Simulation summary

Formula	Space group	Case	Functional	Average distance between the defect P atom and 3 neighboring P atoms (64-site supercell, single k-point) [Å]
zinc-blende InP	F-43m	P on In's site next to Se on P's site, charge +1, C3v symmetry	HSE06 at r²SCAN's lattice	2.265